Ba3RuO7 [P4/mbm] by r²SCAN => solar-weighted absorptance of an optically thick sample 66 %, daylight transmittance of a 10 nm film 53 %, hyperbolic bandwidth 0.00 eV, average interband contribution to Im(ε) in the 800–2500 nm range 9.6
AlSnTaO6 [P-31c] by r²SCAN with spin–orbit coupling => r2SCAN Eg w/ SOC 3.33 eV
Fe2Ni2Ga [R-3m] by r²SCAN => CIELAB lightness 79, CIELAB a* -1, b* value 1, colour coordinate C* (CIELAB) 2
Ni9IrZn2 [P4/mmm] by r²SCAN => 450 nm reflectance 63 %, 550 nm reflectance 68 %, 633 nm reflectance 69 %, 650 nm reflectance 70 %
SrAuGa [P63/mmc] by r²SCAN => EFG Vzz (Sr) -2.36 ×10²¹ V/m², strontium electric field gradient (EFG) asymmetry parameter 0.00, Sr quadrupolar coupling magnitude 17.4 MHz, highest ν_NQR(Sr) 2.91 MHz, EFG Vzz (Ga) 12.1 ×10²¹ V/m², gallium electric field gradient (EFG) asymmetry parameter 0.00
Ag3SeF8 [C222] by r²SCAN => largest sphere-integrated spin magnetic moment 0.28 μB
CaYbC2Br [P-1] by r²SCAN => Br quadrupolar coupling magnitude 24.7 MHz, highest ν_NQR(Br) 13.2 MHz
FeNi2Rh [I-4m2] by r²SCAN => 450 nm reflectance 66 %, 550 nm reflectance 66 %, 633 nm reflectance 65 %, 650 nm reflectance 65 %
MnNiGa2 [P4/mmm] by r²SCAN with spin–orbit coupling => μ₀M_spin 0.69 T
Cs2GaTiCl6 [Immm] by HSE06 => calculated E_gap 2.78 eV
C11H11N3O [P-1] by r²SCAN+rVV10 => electron DOS mass mde 3.8 mₑ, electron effective density of states (Nc) at 300 K 1.8e+20 per cm³, gap to the next-higher conduction band 0.18 eV, mh 7.3 mₑ, hole density-of-states effective mass 8.9 mₑ, effective density of states for holes at T = 300 K 6.6e+20 per cm³
CaY2HfN4 [P2/m] by r²SCAN => mean Bader charge on calcium atoms 1.42 e, mean Bader charge on yttrium atoms 1.95 e, mean Bader charge on hafnium atoms 2.34 e, mean Bader charge on nitrogen atoms -1.92 e
K3TaPo2Se2 [Fmm2] by r²SCAN+rVV10 shifted to the HSE06 gap => refractive index na at 589 nm 2.54, refractive index nb at 589 nm 3.02, refractive index nc at 589 nm 2.65
Hf2NbC3 [P-3m1] by r²SCAN => ε2^inter(0.5 eV) 58, ε2^inter(0.75 eV) 28, ε2^inter(1 eV) 14, ε2^inter(1.25 eV) 9.9, ε2^inter(1.5 eV) 8.3, ε2^inter(2 eV) 7.6
Ni2Cu [Immm] by r²SCAN => partial DOS of Ni 3d states at EF per eV and Ni atom 1.48, partial DOS of Cu 3d states at EF per eV and Cu atom 0.21
Ni2Bi3 [R-3c] by r²SCAN => average interband contribution to Im(ε) in the 800–2500 nm range 71